In₂GaAsSb₂ (I4̄m2) / DFT (PBEsol) / formation energy per atom -0.11 eV per atom
Be2CuGaSe4 (I-42m) / DFT (PBEsol) / hole effective mass (harmonic mean over directions) 0.340 m_0 / polycrystalline shear modulus in the Voigt-Reuss-Hill approximation 40.09 GPa / Young's modulus (Voigt–Reuss–Hill average) 102.2 GPa / elastic modulus C11 111.1 GPa / elastic modulus C12 56.49 GPa
rocksalt tin monophosphide / DFT (PBEsol) / polycrystalline shear modulus in the Voigt-Reuss-Hill approximation 42.17 GPa / Young's modulus (Voigt–Reuss–Hill average) 108.3 GPa / elastic modulus C11 184.6 GPa / elastic modulus C12 33.52 GPa / elastic modulus C44 27.95 GPa / Poisson's ratio (Voigt–Reuss–Hill average) 0.285
YZr₂Rh₃ (P4/mmm) / DFT (PBEsol) / compression modulus 142 GPa
LiTlGeF₆ (P312) / DFT (PBEsol) / conduction-band effective mass 0.63 m_0
KAg2SbSe3S (Cm) / DFT (r2SCAN) (remark: doubtful: it relaxed to a cell whose proportions differ from the given one's by over 8%) / atomic volume 28.1 Å3/atom
In₄TeSe₂S (Pm) / EV93 (remark: doubtful) / direction-averaged optical dielectric constant 6.955 / direction-averaged n(0) 2.637
SrCa₂LaNi (P4/mmm), (100)-plane biaxial strain: -0.75% / r2SCAN+rVV10 / density of electronic states g(E) within roughly 0.2 eV on either side of the Fermi level 0.710 states/eV per atom
HgAlAsSe (R3m) / DFT (r2SCAN) / conduction-band effective mass 0.07 m_0
VMo (P4/mmm), SL with (m, n) = (3, 3) / HISS / calculated energy band gap 0.00 eV
LaRh₂Zn₄ (I4/mmm) / r2SCAN+SOC / density of electronic states g(E) within roughly 0.2 eV on either side of the Fermi level 0.506 states/eV per atom
HfTi₃O₈ (C222) / DFT (r2SCAN) / lattice parameter a 5.409 Å / unit cell dimension b 9.873 Å / c 5.416 Å / calculated density 5.168 g/cm^3 / average nearest-neighbour interatomic distance 1.941 Å